1. amorphous indium zinc oxide with an atomic In:Zn ratio of 1:2, Zn atom (with a share of the trapped electrons; neighbours O at 1.92 and 1.94 Å; nearest metal In at 2.69 Å; 1.75 Å from the defect) at an O vacancy (charge 0; the missing O was bonded to 1 In and 3 Zn; nearest metals Zn at 1.7 Å, In at 2.4 Å, Zn at 2.4 Å, Zn at 2.7 Å and Zn at 3.0 Å): LAK ΔSCF on r2SCAN geometries (remark: not checked against measurements; a learned potential made the glass) Zn 2p core-level binding energy shift relative to the Zn average in the defect-free film 0.37 eV
2. V (Im-3m), F interstitial, in equilibrium with HF and H2 at 1 bar each, compound phases excluded: RPBE on rescaled r2SCAN geometries (remark: not checked against measurements; run without spin, though r2SCAN would give the crystal moments) common logarithm of the equilibrium F-to-host atom ratio in solid solution at 100 °C -18.6, common logarithm of the equilibrium F-to-host atom ratio in solid solution at 400 °C -12.2, common logarithm of the equilibrium F-to-host atom ratio in solid solution at 800 °C -9.1
3. diamond cubic Si, Bi-vacancy complex (V_Si–Bi_Si), charge 0, spin 1/2, about Cs symmetry, nucleus: Si with 3 Si at 2.34 to 2.35 Å and 1 Bi at 2.71 Å, 4.57 Å from the atom with the most spin: HSE06 hybrid DFT (remark: the ground state is unsure; may be spin-contaminated) Voronoi spin population of the atom -0.076 electrons, s-orbital spin population in the atom's PAW sphere -0.005 electrons, p-projected spin magnetization within the atom's PAW sphere -0.030 electrons
4. ordered AlSb0.75As0.25 (P-43m), F interstitial, atomically ordered alloy: r2SCAN+rVV10 minimum F–Al interatomic distance in charge state +1 1.74 Å
5. reaction Ir(EtCp)(chd)* → Ir(cyclo[CH2CHCHCHCHCH])(EtCp)* + H* on Ir(111) precovered with 5.6 NH per nm², 1.61 nm² cell, chd: 1,3-cyclohexadiene: harmonic transition-state theory on rev-vdW-DF2 (remark: this method missed its lab check on clean surfaces' barriers; the layer rearranges into a lower form than its reference; counts from the reactant's rearranged layer; the search may have missed a lower arrangement of the layer; may be too fast, as any rise to the separated fragments isn't counted) base-10 logarithm of the forward reaction rate constant in s⁻¹ at 200 °C 2.3, base-10 logarithm of the forward reaction rate constant in s⁻¹ at 300 °C 4.2, base-10 logarithm of the forward reaction rate constant in s⁻¹ at 400 °C 5.5
6. near-interfacial V_Si center in a SiO2-on-Si(111) stack, 4.7 Å into the Si from interface 2, Si coordination 4: HSE06 hybrid DFT (remark: one site in one model) total spin magnetization in charge state +1 1 μ_B, R_min(Si-Si) across the vacancy (charge +1) 2.69 Å, peak single-atom spin from Hirshfeld population analysis, on Si, in the +1 charge state 0.43 μ_B
7. scission of the Hf–O linkage in Hf(OH)3–OZr(OH)3 (cluster representing doped or mixed HfO2) by HF in the presence of H3O⁺ in water, extra explicit H2O: 3, etchant: 1 M and pre-associated, path: alternative to the lowest found, first step: metal binds the incoming group: r2SCAN-D4/SMD//B3LYP-D4 (remark: this method missed its lab check; the metal has fewer neighbors than in many solids, so may react far more easily than its film; the metal may hold too few waters; ωB97M-V's barriers on metals are below measured ones; forms with a further bridge, which can be much lower, were left out) ΔG‡(25 °C, largest rise from reactants or any earlier minimum) 55.9 kJ mol⁻¹
8. W (Im-3m), randomly placed Cl atoms on W sites, defect-to-lattice-site ratio 12.0:100: DFT (PBEsol) (remark: the lattice partly rebuilt itself on relaxing) density 17.6 g cm⁻³, (V − V_perfect)/V_perfect at equal number of lattice sites (uncertainty ≥ 0.5 pp) 1.0 %